Computed values

DD-r²SCANH with spin-orbit coupling run on Ca3 Mg1 Te4 (space group Cmmm) finished: calculated bandgap energy = 2.52 eV
r²SCAN run on Fe6 Ge1 Mn1 (space group Cmmm) finished: calculated bandgap energy = 0.00 eV